Calculations on an O atom (bonded to 1 In, 1 Ga and 1 Zn at 1.78 to 2.06 Å) in low-density a-InGaZnO₄ (ρ = 4.75 g/cm³) (defect-free, quenched sample 1) with LAK on r2SCAN geometries (remark: such values missed their lab check; a learned potential made the glass) yield a ¹⁷O quadrupole coupling constant (C_Q) of 4.25 MHz.